First-principles data

1. Y2TiIn2 intermetallic (Immm): HSE06 net spin moment 0.45 μB/atom
2. yttrium lutetium aluminum oxide Y2LuAlO6 (R-3), (10-10) in-plane biaxial strain of +2%, no out-of-plane cell relaxation: HSE06 theoretical direct gap Eg,dir 5.811 eV
3. Ba2CaSnSeS3 (Pm): PET-MAD-S 1.6 (machine-learned potential) formation enthalpy -1.89 eV/atom
4. HfTeSe (C2/m), +1.5% biaxial strain in the (100) plane: r2SCAN+D3(BJ) a 14.47 Å, cell length b 3.929 Å, c 6.781 Å, ρ 7.366 g/cm3, ⟨dNN⟩ 2.748 Å, shortest bond length from Te to its first coordination sphere 2.902 Å
5. Hf2Cr3Mn intermetallic (R-3m), +1.2% axial strain in the [11-20] direction: r²SCAN density of electronic states g(E) within roughly 0.2 eV on either side of the Fermi level 0.577 states/eV per atom, strain energy 1.332 meV per atom, σ_uniaxial (tensile > 0) 2.498 GPa
6. ReNi2 (Cmcm): r2SCAN+rVV10 cell volume per atom 11.7 Å³/atom
7. PtAu intermetallic (R-3m): GGA-PBEsol lowest zone-center optical phonon frequency (negative if imaginary) 68.81 cm⁻¹
8. IrPd (P-6m2): GGA-PBEsol cell volume per atom 14.3 Å³/atom
9. rock-salt MgSe (Fm-3m): PET-OMAD-S+D3(BJ) (machine-learned potential) cell volume per atom 19.4 Å³/atom
10. LiSr2NS (P4/mmm): r²SCAN formation enthalpy -1.31 eV/atom
11. SiCN2 (Pmn2_1), +3% (001) biaxial strain: r²SCAN lowest zone-center optical phonon frequency (negative if imaginary) 97.95 cm⁻¹, mean electronic dielectric constant ε∞ 5.204, zero-frequency electronic refractive index (directional average) 2.281
12. calcium lead sulfide Ca3PbS4 (P4/mmm), at a pressure of 4 GPa: GGA-PBEsol theoretical energy band gap 0.78 eV
13. ScInN2 (I41/amd), at 5 GPa: r²SCAN (remark: without LO-TO splitting) top zone-centre optical mode 539 cm⁻¹
14. Sc2SeS (R-3m): GGA-PBEsol ħω_p,c 2.783 eV, ρ0λ averaged over transport directions 16.02 10⁻¹⁶ Ω m², basal-plane ρλ 13.06 10⁻¹⁶ Ω m², (ρλ)_c 29.34 10⁻¹⁶ Ω m², energy difference ΔE with respect to the R3m phase 14.70 meV per atom, νH 0.281
15. copper indium gallium selenide CuInGa4Se8 (P-42m): GGA-PBEsol shear modulus (VRH average) 23.21 GPa, Hill-averaged Young's modulus 58.92 GPa, C11 64.88 GPa, C12 41.94 GPa, C13 28.55 GPa
16. La2RuAgC (P4/mmm): PBEsol+SOC density of electronic states g(E) within roughly 0.2 eV on either side of the Fermi level 0.541 states/eV per atom